Calculated properties

At the Boltzmann equation in PET-OMat, on a structure that the potential relaxed and DFT didn't level, Bi2CuO4 [P4/ncc, no. 130] (temperature: 300) shows an average lattice thermal conductivity at 300 K from the Boltzmann transport equation with a machine-learned potential of 3.35 W/(m·K), a largest eigenvalue of the κl tensor at 300 K (MLIP + BTE) of 3.72 W/(m·K), a lattice thermal conductivity along the least conductive direction at 300 K (BTE, machine-learned potential) of 3.17 W/(m·K), a ratio of maximum to minimum directional lattice thermal conductivity at 300 K from the Boltzmann transport equation with a machine learning interatomic potential of 1.17, a directionally averaged lattice thermal conductivity κL of the isotopically pure crystal at 300 K from the phonon BTE with an ML potential of 3.36 W/(m·K) and a phonon ⟨Γ/ω⟩ at 300 K (MLIP, BTE) of 3.30 %.
At the r2SCAN+rVV10 level, InSn4Sb7 [P21/m, no. 11] shows an average volume per atom of 29.0 Å^3/atom.